When a Ga atom (bonded to 5 O; 3.17 Å from the defect) at interstitial H (charge -1; as a hydroxyl; nearest metals In at 2.4 Å, Zn at 2.5 Å, Ga at 2.6 Å, Zn at 2.9 Å and In at 3.0 Å) in amorphous InGaZnO4 is calculated with r²SCAN (remark: not checked against measurements; a learned potential made the glass; the structure isn't a minimum in HSE06; it may ionize in a larger cell; metals trap two of the electrons, and in HSE06 such forms are almost never as stable as charge +1; without the cell's charged background, about 0.2 eV higher per unit of positive charge; with the core hole its sign may differ), the ΔE_B(Ga 1s, initial state) with respect to the pristine-film Ga average is -0.23 eV and the initial-state Ga 1s core-level binding energy shift relative to the same atom in the defect-free structure is 0.08 eV. When a Ga atom (bonded to 5 O; to 4 O without the defect; 3.83 Å from the defect) at an O vacancy holding one H (charge +1; as H on metal; the missing O was bonded to 2 Ga and 1 Zn; nearest metals Ga at 1.8 Å, Zn at 2.0 Å, Ga at 2.5 Å, Zn at 3.1 Å and Ga at 3.3 Å) in amorphous Ga-Zn oxide (Ga:Zn = 2:1) is calculated with r²SCAN (remark: not checked against measurements; a learned potential made the glass; without the cell's charged background, about 0.2 eV higher per unit of positive charge; with the core hole its sign may differ), the ΔE_B(Ga 1s, initial state) with respect to the pristine-film Ga average is -0.23 eV and the initial-state Ga 1s core-level binding energy shift relative to the same atom in the defect-free structure is -0.05 eV. When a Ga atom (bonded to 5 O; 3.81 Å from the defect) at interstitial H (charge -1; as H on metal; nearest metals Ga at 1.6 Å, Zn at 2.1 Å, Ga at 2.7 Å, Ga at 3.1 Å and Ga at 3.2 Å) in amorphous InGaZnO_x (In/Ga/Zn molar ratio 1/2/1) is calculated with r²SCAN (remark: not checked against measurements; a learned potential made the glass; usually not the lowest form at this charge; includes a lasting rearrangement of the glass; without the cell's charged background, about 0.2 eV higher per unit of positive charge; with the core hole its sign may differ), the ΔE_B(Ga 1s, initial state) with respect to the pristine-film Ga average is 0.30 eV and the initial-state Ga 1s core-level binding energy shift relative to the same atom in the defect-free structure is 0.00 eV. When a Ga atom (bonded to 5 O; to 4 O without the defect; 3.52 Å from the defect) at an O vacancy holding two H (charge +2; as one H on metal and a hydroxyl; the missing O was bonded to 4 In; nearest metals In at 2.1 Å, In at 2.3 Å, In at 2.6 Å, In at 2.6 Å and In at 3.3 Å) in amorphous InGaZnO_x (In/Ga/Zn molar ratio 4/2/3) is calculated with r²SCAN (remark: not checked against measurements; a learned potential made the glass; without the cell's charged background, about 0.2 eV higher per unit of positive charge; with the core hole its sign may differ), the ΔE_B(Ga 1s, initial state) with respect to the pristine-film Ga average is 0.16 eV and the initial-state Ga 1s core-level binding energy shift relative to the same atom in the defect-free structure is 0.11 eV. When a Ga atom (neighbours O at 1.82, 1.89 and 1.93 Å; H at 1.56 Å; nearest metal Ga at 2.88 Å; 1.56 Å from the defect) at an O vacancy holding one H (charge +1; as H on metal; the missing O was bonded to 2 In and 2 Ga; nearest metals In at 2.2 Å, Ga at 2.4 Å, Ga at 2.4 Å, In at 2.8 Å and Ga at 3.4 Å) in non-crystalline In-Ga oxide of metal composition In:Ga = 1:1 is calculated with r²SCAN (remark: not checked against measurements; a learned potential made the glass; without the cell's charged background, about 0.2 eV higher per unit of positive charge; with the core hole its sign may differ), the ΔE_B(Ga 1s, initial state) with respect to the pristine-film Ga average is -0.02 eV and the initial-state Ga 1s core-level binding energy shift relative to the same atom in the defect-free structure is -0.05 eV. We ran r²SCAN on a Ga atom (bonded to 4 O; 3.21 Å from the defect) at interstitial H (charge +1; as a hydroxyl; nearest metals Ga at 2.4 Å, Zn at 2.5 Å, Ga at 2.9 Å, In at 3.0 Å and In at 3.0 Å) in amorphous In-Ga-Zn oxide (In:Ga:Zn = 1:3:2) (remark: not checked against measurements; a learned potential made the glass; without the cell's charged background, about 0.2 eV higher per unit of positive charge; with the core hole its sign may differ) and found that its ΔE_B(Ga 1s, initial state) with respect to the pristine-film Ga average is 0.06 eV and its initial-state Ga 1s core-level binding energy shift relative to the same atom in the defect-free structure is 0.03 eV. When a Ga atom (neighbours O at 1.84, 1.92, 1.97 and 2.02 Å; H at 1.71 Å; nearest metal Ga at 2.87 Å; 1.7 Å from the defect) at an O vacancy holding one H (charge +1; as H on metal; the missing O was bonded to 3 Ga; nearest metals Ga at 1.7 Å, Ga at 1.9 Å, Ga at 2.5 Å, Ga at 3.1 Å and Ga at 3.5 Å) in non-crystalline Ga₂O₃ is calculated with r²SCAN (remark: not checked against measurements; a learned potential made the glass; without the cell's charged background, about 0.2 eV higher per unit of positive charge; with the core hole its sign may differ), the ΔE_B(Ga 1s, initial state) with respect to the pristine-film Ga average is 0.74 eV and the initial-state Ga 1s core-level binding energy shift relative to the same atom in the defect-free structure is 0.66 eV. When a Ga atom (bonded to 5 O; to 4 O without the defect; 3.83 Å from the defect) at interstitial H (charge -1; as a hydroxyl; nearest metals Ga at 2.5 Å, In at 2.6 Å, Ga at 2.7 Å, In at 2.7 Å and In at 3.5 Å) in non-crystalline In-Ga oxide of metal composition In:Ga = 1:2 is calculated with r²SCAN (remark: not checked against measurements; a learned potential made the glass; metals trap two of the electrons, and in HSE06 such forms are almost never as stable as charge +1; includes a lasting rearrangement of the glass; without the cell's charged background, about 0.2 eV higher per unit of positive charge; with the core hole its sign may differ), the ΔE_B(Ga 1s, initial state) with respect to the pristine-film Ga average is -0.19 eV and the initial-state Ga 1s core-level binding energy shift relative to the same atom in the defect-free structure is -0.46 eV. We ran r²SCAN on a Ga atom (bonded to 5 O; 3.95 Å from the defect) at an O vacancy holding one H (charge -1; as H on metal; the missing O was bonded to 2 In, 1 Ga and 1 Zn; nearest metals Zn at 1.9 Å, Ga at 2.0 Å, In at 2.1 Å, In at 2.4 Å and Ga at 3.4 Å) in amorphous InGaZnO_x (In/Ga/Zn molar ratio 3/1/2) (remark: not checked against measurements; a learned potential made the glass; it may ionize in a larger cell; metals trap two of the electrons, and in HSE06 such forms are almost never as stable as charge +1; without the cell's charged background, about 0.2 eV higher per unit of positive charge; with the core hole its sign may differ) and found that its ΔE_B(Ga 1s, initial state) with respect to the pristine-film Ga average is 0.41 eV and its initial-state Ga 1s core-level binding energy shift relative to the same atom in the defect-free structure is 0.03 eV. We ran r²SCAN on a Ga atom (bonded to 4 O; 3.36 Å from the defect) at interstitial H (charge -1; as H on metal; nearest metals Zn at 1.5 Å, Zn at 1.9 Å, Zn at 2.3 Å, In at 2.7 Å and Zn at 3.3 Å) in amorphous InGaZnO_x (In/Ga/Zn molar ratio 2/1/2) (remark: not checked against measurements; a learned potential made the glass; usually not the lowest form at this charge; includes a lasting rearrangement of the glass; without the cell's charged background, about 0.2 eV higher per unit of positive charge; with the core hole its sign may differ) and found that its ΔE_B(Ga 1s, initial state) with respect to the pristine-film Ga average is -0.03 eV and its initial-state Ga 1s core-level binding energy shift relative to the same atom in the defect-free structure is 0.04 eV. We ran r²SCAN on a Ga atom (neighbours O at 1.84, 1.87 and 1.94 Å; H at 1.61 Å; nearest metal Ga at 2.96 Å; 1.61 Å from the defect) at an O vacancy holding one H (charge +1; as H on metal; the missing O was bonded to 1 In and 2 Ga; nearest metals Ga at 1.7 Å, In at 2.0 Å, Ga at 2.8 Å, Ga at 2.9 Å and Ga at 3.3 Å) in amorphous InGaZnO_x (In/Ga/Zn molar ratio 2/3/1) (remark: not checked against measurements; a learned potential made the glass; without the cell's charged background, about 0.2 eV higher per unit of positive charge; with the core hole its sign may differ) and found that its ΔE_B(Ga 1s, initial state) with respect to the pristine-film Ga average is 0.37 eV and its initial-state Ga 1s core-level binding energy shift relative to the same atom in the defect-free structure is 0.12 eV. When a Ga atom (bonded to 6 O; 3.67 Å from the defect) at an O vacancy holding one H (charge -1; as H on metal; the missing O was bonded to 1 In, 1 Ga and 2 Zn; nearest metals Zn at 1.9 Å, Zn at 1.9 Å, In at 2.5 Å, Ga at 2.9 Å and In at 3.4 Å) in amorphous InGaZnO_x (In/Ga/Zn molar ratio 1/1/2) is calculated with r²SCAN (remark: not checked against measurements; a learned potential made the glass; it may ionize in a larger cell; metals trap two of the electrons, and in HSE06 such forms are almost never as stable as charge +1; includes a lasting rearrangement of the glass; without the cell's charged background, about 0.2 eV higher per unit of positive charge; with the core hole its sign may differ), the ΔE_B(Ga 1s, initial state) with respect to the pristine-film Ga average is -0.26 eV and the initial-state Ga 1s core-level binding energy shift relative to the same atom in the defect-free structure is 0.49 eV. When a Ga atom (bonded to 5 O; 3.45 Å from the defect) at interstitial H (charge -1; as H on metal; nearest metals In at 2.0 Å, In at 2.0 Å, In at 2.8 Å, In at 2.9 Å and In at 3.0 Å) in amorphous In-Ga-Zn oxide (In:Ga:Zn = 3:1:1) is calculated with r²SCAN (remark: not checked against measurements; a learned potential made the glass; usually not the lowest form at this charge; includes a lasting rearrangement of the glass; without the cell's charged background, about 0.2 eV higher per unit of positive charge; with the core hole its sign may differ), the ΔE_B(Ga 1s, initial state) with respect to the pristine-film Ga average is -0.37 eV and the initial-state Ga 1s core-level binding energy shift relative to the same atom in the defect-free structure is -0.11 eV. We ran r²SCAN on a Ga atom (bonded to 4 O; 3.22 Å from the defect) at interstitial H (charge -1; as H on metal; nearest metals Zn at 1.7 Å, In at 1.8 Å, Zn at 2.6 Å, Zn at 3.1 Å and Ga at 3.2 Å) in amorphous InGaZnO_x (In/Ga/Zn molar ratio 5/1/3) (remark: not checked against measurements; a learned potential made the glass; usually not the lowest form at this charge; without the cell's charged background, about 0.2 eV higher per unit of positive charge; with the core hole its sign may differ) and found that its ΔE_B(Ga 1s, initial state) with respect to the pristine-film Ga average is -0.60 eV and its initial-state Ga 1s core-level binding energy shift relative to the same atom in the defect-free structure is -0.06 eV. We ran r²SCAN on a Ga atom (bonded to 4 O; 2.80 Å from the defect) at an O vacancy holding two H (charge +2; as one H on metal and a hydroxyl; the missing O was bonded to 2 Ga and 1 Zn; nearest metals Ga at 1.8 Å, Ga at 1.9 Å, Zn at 2.1 Å, Ga at 2.5 Å and Ga at 3.7 Å) in amorphous In-Ga-Zn oxide (In:Ga:Zn = 2:1:1) (remark: not checked against measurements; a learned potential made the glass; without the cell's charged background, about 0.2 eV higher per unit of positive charge; with the core hole its sign may differ) and found that its ΔE_B(Ga 1s, initial state) with respect to the pristine-film Ga average is 0.44 eV and its initial-state Ga 1s core-level binding energy shift relative to the same atom in the defect-free structure is -0.12 eV. When a Ga atom (bonded to 5 O; to 4 O without the defect; 2.37 Å from the defect) at interstitial H (charge +1; as a hydroxyl; nearest metals Ga at 2.4 Å, In at 2.6 Å, In at 2.7 Å, In at 3.0 Å and Ga at 3.3 Å) in amorphous In-Ga-Zn oxide (In:Ga:Zn = 2:2:1) is calculated with r²SCAN (remark: not checked against measurements; a learned potential made the glass; includes a lasting rearrangement of the glass; without the cell's charged background, about 0.2 eV higher per unit of positive charge; with the core hole its sign may differ), the ΔE_B(Ga 1s, initial state) with respect to the pristine-film Ga average is 0.43 eV and the initial-state Ga 1s core-level binding energy shift relative to the same atom in the defect-free structure is 0.23 eV.